Calculations on In3Ag2Ba [#63] with r²SCAN yield a plasma energy of 2.66 eV, a Fermi velocity v_F (rms) of 5.19 ×10⁵ m/s, a bulk resistivity × electron mean free path of 38.9 ×10⁻¹⁶ Ω m², a plasma frequency along the direction where it is lowest of 1.83 eV, a largest principal plasma frequency of 3.02 eV and a ρ × λ (best axis) of 31.4 ×10⁻¹⁶ Ω m².
Calculations on InPdRuZr [#216] with r²SCAN yield a first-neighbor distance r(Ru–In) of 2.82 Å, a first-neighbor distance r(Zr–Pd) of 2.82 Å and a first-neighbor distance r(Zr–Ru) of 2.82 Å.
With r2SCAN shifted to the HSE06 gap+SOC, we obtain for LuKTe2 [#166] a n_o(589 nm) of 2.84 and an index of refraction along c at a wavelength of 589 nm of 2.55.
Calculations on RhTa2Ti2 [#139] with r²SCAN yield a Ti 3d orbital occupancy per atom of 2.8, a Ti 3d-band center vs. E_F (occupied states) of -1.67 eV, a Ta 5d orbital occupancy per atom of 4.1, a Ta 5d-band center vs. E_F (occupied states) of -1.74 eV, a Rh 4d orbital occupancy per atom of 8.3 and a Rh 4d-band center vs. E_F (occupied states) of -3.14 eV.
With r²SCAN, we obtain for AlAg2Mg3 [#123] an Ag 4d orbital occupancy per atom of 9.9, an Ag 4d-band center vs. E_F (occupied states) of -5.49 eV, an Al 3p orbital occupancy per atom of 3.1 and an Al 3p-band center vs. E_F (occupied states) of -3.04 eV.
With r2SCAN+rVV10, we obtain for SrOs2O8 [C2/m] a ΔH_f of -1.4 eV per atom.
Calculations on Pu3MgK4O12 [#229] with r²SCAN yield an energy above the ground-state hull of 42 meV atom⁻¹, a crystal binding energy relative to isolated atoms of 5.02 eV per atom, a density of 6.26 g/cm³ and a SOC-corrected formation energy of -2.646 eV per atom.
With r²SCAN, we obtain for FeLaGe2 [#2] an elastic constant C24 of -9.4 GPa, an elastic constant C25 of -3.6 GPa, an elastic constant C26 of 7.4 GPa, an elastic constant C34 of -8.0 GPa, an elastic constant C35 of 3.1 GPa and an elastic constant C36 of -5.3 GPa.
Calculations on CsSnH [P21/m] with HSE06 yield a computed band gap E_g of 1.0 eV.
With r2SCAN+rVV10, we obtain for HgK3O [#11] a ΔH_f of -0.8 eV per atom.
Calculations on Sn2RhMg3 [#71] with r²SCAN yield a Rh 4d orbital occupancy per atom of 8.7, a Rh 4d-band center vs. E_F (occupied states) of -2.21 eV, a Sn 5s orbital occupancy per atom of 1.7, a Sn 5s-band center vs. E_F (occupied states) of -7.53 eV, a Sn 5p orbital occupancy per atom of 3.7 and a Sn 5p-band center vs. E_F (occupied states) of -2.57 eV.
With r²SCAN, we obtain for ZnZrHf [#107] an average interband ε₂ between 800 and 2500 nm of 26.